- tetragonal RuAl2 [#139], P = 5 GPa: LDA lowest zone-centre optic mode frequency (negative when imaginary) 271.1 cm^-1
- MgZnO2 [Pmn21], +0.8% biaxial strain in the (001) plane: PBE lowest zone-centre optic mode frequency (negative when imaginary) 113.2 cm^-1, average high-frequency dielectric constant 3.740, long-wavelength refractive index n_∞ averaged over polarisation directions 1.934